{"compound": "VTi2Ta3C6", "space_group": "P-1, triclinic", "system": "Sn incorporated on the Ta sublattice (site 2 of 2), on 1 of 6 sublattice sites", "method": "r2SCAN+SOC", "density of states N(E) averaged over approximately E_F ± 0.4 eV [states/eV per atom]": 0.381}
{"compound": "NiSc5Mg4", "space_group": "P4/mmm, tetragonal", "method": "HSE", "density of states N(E) averaged over approximately E_F ± 0.4 eV [states/eV per atom]": 0.548}
{"compound": "YAuIn", "space_group": "P31m", "system": "neutral In-on-Y antisite, 27-atom cell", "method": "HSE", "density of states N(E) averaged over approximately E_F ± 0.4 eV [states/eV per atom]": 0.336}
{"compound": "HfY2N3", "space_group": "I4/mmm, tetragonal", "system": "La incorporated on the Y sublattice, on 1 of 10 sublattice sites", "method": "r²SCAN", "density of states N(E) averaged over approximately E_F ± 0.4 eV [states/eV per atom]": 0.182}
{"compound": "Ni7Ti", "space_group": "Fm-3m, cubic", "system": "Mn incorporated on the Ti sublattice, on 1 of 4 sublattice sites", "method": "HISS", "remark": "doubtful: the cells may be in different spin or electronic states, so their differences needn't come from the stated change", "density of states N(E) averaged over approximately E_F ± 0.4 eV [states/eV per atom]": 0.201, "spin polarization near the Fermi level [%]": -5.68, "total spin magnetic moment of the cell [Bohr magnetons]": 21.31}
{"compound": "YRhPt", "space_group": "Imma", "system": "neutral Y vacancy, 36-atom cell", "method": "r2SCAN+SOC", "density of states N(E) averaged over approximately E_F ± 0.4 eV [states/eV per atom]": 0.686}
{"compound": "Zn2Pt9Nb", "space_group": "P4/mmm, tetragonal", "system": "Li incorporated on the Zn sublattice, on 1 of 4 sublattice sites", "method": "HSE12s", "density of states N(E) averaged over approximately E_F ± 0.4 eV [states/eV per atom]": 0.522}
{"compound": "Zr8C3N4O", "space_group": "R-3m", "method": "HISS", "density of states N(E) averaged over approximately E_F ± 0.4 eV [states/eV per atom]": 0.211}
{"compound": "PtCoMnTi", "space_group": "F-43m, cubic", "system": "Sc incorporated on the Ti sublattice, on 1 of 8 sublattice sites", "method": "optPBE-vdW", "density of states N(E) averaged over approximately E_F ± 0.4 eV [states/eV per atom]": 0.884, "spin polarization near the Fermi level [%]": -13.16, "total spin magnetic moment of the cell [Bohr magnetons]": 41.88, "maximum spin magnetic moment on a single atom [Bohr magnetons]": 3.534}
{"compound": "Sc8FeCu2", "space_group": "C2/m", "system": "neutral Sc interstitial, 33-atom cell", "method": "vdW-DF2", "density of states N(E) averaged over approximately E_F ± 0.4 eV [states/eV per atom]": 0.947}
{"compound": "CoRu5W2", "space_group": "Amm2, orthorhombic", "system": "neutral interstitial O, 32-site supercell", "method": "HSE", "density of states N(E) averaged over approximately E_F ± 0.4 eV [states/eV per atom]": 0.566}
{"compound": "1T-ZrTe2", "space_group": "P-3m1, trigonal", "method": "GGA-PBEsol", "remark": "doubtful", "density of states N(E) averaged over approximately E_F ± 0.4 eV [states/eV per atom]": 0.310}
{"compound": "Fe2Hf3Si4", "space_group": "C2/m", "system": "neutral Fe-on-Si antisite (next to 1 Fe and 2 Si), 36-atom cell", "method": "HISS", "remark": "doubtful: the cells may be in different spin or electronic states, so their differences needn't come from the stated change", "density of states N(E) averaged over approximately E_F ± 0.4 eV [states/eV per atom]": 0.275, "total spin magnetic moment of the cell [Bohr magnetons]": 16.72}
{"compound": "Rh3Cr", "space_group": "Pm-3m, cubic", "method": "r²SCAN", "density of states N(E) averaged over approximately E_F ± 0.4 eV [states/eV per atom]": 1.027, "spin polarization near the Fermi level [%]": 24.55, "maximum spin magnetic moment on a single atom [Bohr magnetons]": 2.866}
{"compound": "Fe4CoAl2", "space_group": "R-3m", "system": "neutral Fe-on-Co antisite, 28-atom cell", "method": "GGA-PBEsol", "remark": "doubtful", "density of states N(E) averaged over approximately E_F ± 0.4 eV [states/eV per atom]": 0.928, "spin polarization near the Fermi level [%]": 19.91, "total spin magnetic moment of the cell [Bohr magnetons]": 28.15, "maximum spin magnetic moment on a single atom [Bohr magnetons]": 2.132}
{"compound": "NiTb2As2", "space_group": "P63/mmc, hexagonal", "system": "Cu incorporated on the Ni sublattice, on 1 of 6 sublattice sites", "method": "r²SCAN", "density of states N(E) averaged over approximately E_F ± 0.4 eV [states/eV per atom]": 0.766, "spin polarization near the Fermi level [%]": -59.86, "total spin magnetic moment of the cell [Bohr magnetons]": 72.8, "maximum spin magnetic moment on a single atom [Bohr magnetons]": 5.995}